Computed values

RuBaB (space group P4/nmm)
functional: r²SCAN
remark: the magnetic order is undecided
magnetic moment: 0.25 μ_B/atom

SeF4 (selenium(IV) fluoride) (space group P2_12_12_1)
functional: r²SCAN+rVV10
magnetic moment: 0.00 μ_B/atom

Heusler AlMnRh2
functional: r²SCAN
magnetic moment: 0.00 μ_B/atom

PbInO2 (space group R-3m)
functional: LDA
magnetic moment: 0.00 μ_B/atom

Bi3Rh2Ca3 (space group Cmcm)
functional: r²SCAN+rVV10
magnetic moment: 0.00 μ_B/atom

1T-zirconium disulphide (space group P-3m1)
functional: r²SCAN+rVV10
magnetic moment: 0.00 μ_B/atom

AlB2-type chromium diboride
functional: PBEsol
magnetic moment: 0.00 μ_B/atom

Cd24Mg7BaTe32 (space group Fmm2)
functional: HSEsol
magnetic moment: 0.00 μ_B/atom

Sc5S7 (space group C2/m)
functional: PBEsol
magnetic moment: 0.00 μ_B/atom

CaSrBaSeO6 (space group F-43m)
functional: r²SCAN
magnetic moment: 0.00 μ_B/atom

AuPtLa (space group Pmma)
functional: r²SCAN+rVV10
magnetic moment: 0.00 μ_B/atom

Y3CuO (space group Cmcm)
functional: PBEsol
magnetic moment: 0.00 μ_B/atom

Ag2CdGeTe4 (space group I-4)
functional: HSE06+D3
magnetic moment: 0.00 μ_B/atom

ordered Hf0.2Zr0.8N (space group R-3m)
functional: r²SCAN
magnetic moment: 0.00 μ_B/atom

Sr3Nb4O12 (space group Im-3m)
functional: r²SCAN
magnetic moment: 0.00 μ_B/atom

hexagonal yttrium manganate (space group P6_3cm)
functional: r²SCAN
remark: the magnetic order is undecided
magnetic moment: 0.27 μ_B/atom
lab value: YMnO3 (hexagonal, P63cm): saturation moment per atom 0.04 μB (in a saturating field, average per Mn over oxygen-deficient strained film on Al2O3 with coexisting ferromagnetic and antiferromagnetic regions, SQUID magnetometry)